Calculated properties

parallel bilayer of CdI2-type CaBr2 sliding from AbC AbC to AbC BcA stacking, sites labeled bottom to top, uppercase for anions and lowercase for cations by rev-vdW-DF2 (remark: not checked against measurements) → lattice constant (fixed at the monolayer value) 4.216 Å
an antiparallel bilayer of Bi2Se3 sliding from AbCaB CbAcB to AbCaB AcBaC stacking, sites lettered from the bottom, anions in capitals by optB86b-vdW (remark: not checked against measurements) → lattice constant (fixed at the monolayer value) 4.131 Å, change in the electrostatic potential step (top vacuum minus bottom vacuum) -48.4 mV, switchable P_2D (half the absolute change in vertical dipole per area) 0.214 pC/m, C11 component of the monolayer's 2D stiffness tensor 65.8 N/m, C12 component of the monolayer's 2D stiffness tensor 17.8 N/m